Crystal  Case  Theory  Remark  Result
clean ruthenium (0001) surface  reaction [C2H5S]* + Hf(NMe2)4 → NMe2* + [C2H5S]Hf(NMe2)3 (Hf(NMe2)4 = tetrakis(dimethylamido)hafnium) at a full inhibitor layer of diethyl disulfide (bound by Et2S2 → 2 C2H5S*; 2.5 per nm²), in-plane cell area 1.57 nm², pressure of the gas 10 Pa  transition-state theory on rev-vdW-DF2//r²SCAN+rVV10  not checked against measurements; from a constrained structure, not a true saddle; with estimated vibrations  log10 of the rate constant of the reaction from the adsorbed state in s⁻¹ (250 °C) -9.5
amorphous Al2O3 surface with an OH density of 7.2 nm⁻²  reaction O-H* + MoO2(acac)2 → O-MoO2(acac)* + Hacac (MoO2(acac)2 = bis(acetylacetonato)dioxomolybdenum) at a full inhibitor layer of aniline (bound by aniline + OH* → C6H6N* + H2O; 4.5 per nm²), in-plane cell area 1.11 nm², pressure of the gas 10 Pa  transition-state theory on optB88-vdW//r²SCAN+rVV10  not checked against measurements; a surface atom is drawn up, over an unknown barrier; crowded by its periodic images; from a constrained structure, not a true saddle; one patch of a glass that a learned potential made; the slab has a lower form; with estimated vibrations  log10 of the rate constant of the reaction from the adsorbed state in s⁻¹ (250 °C) -41.1
bare amorphous HfO2 surface  reaction Mo(CO)6 → MoC6O6* (in which its C bonds to the surface's O), in-plane cell area 1.19 nm², pressure of the gas 10 Pa  transition-state theory on ωB97M-V//r²SCAN+rVV10  r2SCAN+rVV10 missed its lab check on sticking probabilities; one patch of a glass that a learned potential made  log10 of the rate constant of the reaction from the adsorbed state in s⁻¹ (250 °C) 6.7
(2×1) oxygen-covered W(110) surface (½ ML in threefold sites)  reaction MoCl5 → MoCl4* + Cl* at a full inhibitor layer of aniline (bound by aniline → C6H6N* + ½ H2; 3.5 per nm²), less one molecule per cell,, in-plane cell area 1.70 nm², pressure of the gas 10 Pa  transition-state theory on optB88-vdW//r²SCAN+rVV10  not checked against measurements; an unconfirmed saddle; its electronic state is in doubt; with estimated vibrations  log10 of the rate constant of the reaction from the adsorbed state in s⁻¹ (400 °C) 9.2
amorphous SiO2 surface with an OH density of 4.1 nm⁻²  reaction O-H* + CoCp(CO)2 → O-Co(CO)2* + CpH (CoCp(CO)2 = dicarbonyl(cyclopentadienyl)cobalt) at a full inhibitor layer of acetic acid (bound by AcOH + OH* → C2H3O2* + H2O; 3.4 per nm²), in-plane cell area 1.45 nm², pressure of the gas 10 Pa  transition-state theory on rev-vdW-DF2//r²SCAN+rVV10  not checked against measurements; from a constrained structure, not a true saddle; one patch of a glass that a learned potential made; the slab has a lower form; with estimated vibrations  log10 of the rate constant of the reaction from the adsorbed state in s⁻¹ (250 °C) -13.3
clean copper (111) surface  reaction Ru(tmm)(CO)3 → Ru(tmm)(CO)2* + CO* (Ru(tmm)(CO)3 = tricarbonyl(trimethylenemethane)ruthenium) at a full inhibitor layer of butanethiol (bound by BuSH → C4H9S* + ½ H2; 6.1 per nm²), less one molecule per cell,, in-plane cell area 1.48 nm², pressure of the gas 10 Pa  transition-state theory on optB88-vdW//r²SCAN+rVV10  not checked against measurements; from a constrained structure, not a true saddle; the inhibitors move aside, over an unknown barrier; with estimated vibrations  log10 of the rate constant of the reaction from the adsorbed state in s⁻¹ (250 °C) -17.8
TiN (100), bare  reaction [C4H9S]* + SiH3(NSi2H6) → NSi2H6* + [C4H9S]SiH3 at a full inhibitor layer of butanethiol (bound by BuSH → C4H9S* + ½ H2; 5.6 per nm²), less one molecule per cell,, in-plane cell area 1.78 nm², pressure of the gas 10 Pa  transition-state theory on rev-vdW-DF2//r²SCAN+rVV10  not checked against measurements; a higher saddle may lie on the way; an unconfirmed saddle; its electronic state is in doubt; other bonds change too; the reference layer relaxed to a lower form; with estimated vibrations  log10 of the rate constant of the reaction from the adsorbed state in s⁻¹ (250 °C) -11.1
Si0.5Ge0.5(100) with OH on each dimer's Si and H on its Ge, on alternate sides of the row  reaction MoCl5 → MoCl4* + Cl* (opening one of the surface's Si-Ge bonds), in-plane cell area 1.22 nm², pressure of the gas 10 Pa  transition-state theory on HSE06-D3(BJ)//r²SCAN+rVV10  r2SCAN+rVV10 missed its lab check on sticking probabilities; its electronic state is in doubt; one random arrangement of the alloy; with estimated vibrations  log10 of the rate constant of the reaction from the adsorbed state in s⁻¹ (250 °C) 4.4
bare Pt(111)  reaction Hf(MeCp)2Me(OMe) → C14H19HfO* + H* (by C-H scission; Hf(MeCp)2Me(OMe) = methoxo(methyl)bis(methylcyclopentadienyl)hafnium), 1.07 nm² cell, gas at 10 Pa  transition-state theory on rev-vdW-DF2//r²SCAN+rVV10  this method missed its lab check on sticking probabilities; its electronic state is in doubt; with estimated vibrations  log10 of the rate constant of the reaction from the adsorbed state in s⁻¹ (250 °C) 4.9
bare Mo(110)  reaction Ta(NtBu)(NMe2)3 → Ta(NtBu)(NMe2)2* + NMe2* (Ta(NtBu)(NMe2)3 = (tert-butylimido)tris(dimethylamido)tantalum) at a full inhibitor layer of aniline (bound by aniline → C6H6N* + ½ H2; 2.6 per nm²), 1.54 nm² cell, gas at 10 Pa  transition-state theory on optB88-vdW//r²SCAN+rVV10  not checked against measurements; from a constrained structure, not a true saddle; with estimated vibrations  log10 of the rate constant of the reaction from the adsorbed state in s⁻¹ (250 °C) -24.3